At the DFT (r2SCAN) level, the (111) surface of TbPt4In (F-43m, #216) (terminated by In over Pt) shows a vacuum work function of 4.5 eV.
At the DFT (r2SCAN) level, the (100) surface of SrPtIn4 (Cmcm, #63) (terminated by SrPtIn4 over SrPtIn4) shows a vacuum work function of 3.9 eV.
According to DFT (r2SCAN), the (110) surface of YIrO5 (C2/c) (ending in O over O and Y) has a vacuum work function of 6.6 eV.
At the DFT (r2SCAN) level, the (100) surface of Ni3P (I-4) (ending in Ni over P) shows a vacuum work function of 4.8 eV.
According to r2SCAN+U, the (001) surface of AgCoPtO4 (Imma, #74) (terminated by half a plane of Ag over 2 O) has a vacuum work function of 5.2 eV.
According to DFT (r2SCAN), the (11-20) surface of Y3Sc3NiTe2 (P-62m, #189) (terminated by Y over 2 Sc) has a vacuum work function of 2.9 eV.
At the DFT (r2SCAN) level, the (001) surface of La2Ir3PtAl4 (P-4m2, #115) (terminated by La over Ir) shows a vacuum work function of 2.3 eV.
According to DFT (r2SCAN), the (101) surface of Fe3Co (Immm) (ending in half a plane of Fe over Fe and Co) has a vacuum work function of 4.0 eV.
According to DFT (r2SCAN), the (010) surface of Nb7P4 (C2/m, #12) (terminated by Nb7P4 over Nb7P4) has a vacuum work function of 3.9 eV.
At the DFT (r2SCAN) level, the (0001) surface of Hf8C4N (R-3m) (ending in half a plane of N over 4 Hf) shows a vacuum work function of 4.6 eV.
At the DFT (r2SCAN) level, the (11-20) surface of La3PdAg2In3 (P-62m) (ending in In over 2 La) shows a vacuum work function of 2.8 eV.
At the DFT (r2SCAN) level, the (10-13) surface of Hf2Ti3N4 (P-3m1) (ending in Ti over HfN2, Ti and HfN2) shows a vacuum work function of 2.9 eV.